We ran HISS on As on Ga's site with added H near the interface of Al2O3 on As-terminated In0.5Ga0.5As(001) (5.5 Å into the In0.5Ga0.5As from interface 1, the upper As-terminated (001) face of In0.5Ga0.5As against Al2O3) (remark: one site in one model; the passivant doesn't stay bonded at the defect; not checked against measurements) and found that its passivation reaction energy (negative if exothermic) exchanging atoms with H2 molecules (Fermi level at mid-gap of In0.5Ga0.5As) is 0.18 eV.